Calculations on an O atom (bonded to 1 In, 1 Ga and 1 Zn; 3.92 Å from the defect) at an O vacancy holding one H (charge +1; as H on metal; the missing O was bonded to 3 In and 1 Zn; nearest metals Zn at 2.0 Å, In at 2.2 Å, In at 2.5 Å, In at 2.5 Å and In at 3.6 Å) in non-crystalline In–Ga–Zn oxide with [In]:[Ga]:[Zn] = 3:1:2 with HSE06 on r2SCAN geometries (remark: such values missed their lab check; a learned potential made the glass) yield a NQCC C_Q for ¹⁷O of 5.73 MHz.